First-principles data

Q: What does r2SCAN give for Fe$_2$CoNi (P4/mmm) ((001) biaxial strain, ε$_∥$ = +1%, ε$_⊥$ = 0)?
A: The density of electronic states g(E) within roughly 0.2 eV on either side of the Fermi level is 0.847 states/eV per atom, the Fermi velocity averaged over the Fermi surface is 3.463 10⁵ m/s, the spin polarisation of the electronic states near the Fermi level is -69.47 % and the highest spin moment of any atom is 3.284 Bohr magnetons.

Task: estimate the r2SCAN result for TaTi$_3$Si$_4$ (Pmmm).
Answer: density of electronic states g(E) within roughly 0.2 eV on either side of the Fermi level 0.559 states/eV per atom

Task: estimate the PBEsol result for Ru3PtNiSi5 (P4mm).
Answer: density of electronic states g(E) within roughly 0.2 eV on either side of the Fermi level 0.256 states/eV per atom

Task: estimate the LDA result for ScB3N4 (Pmm2) (on the lattice of AlB3N4).
Answer: density of electronic states g(E) within roughly 0.2 eV on either side of the Fermi level 0.228 states/eV per atom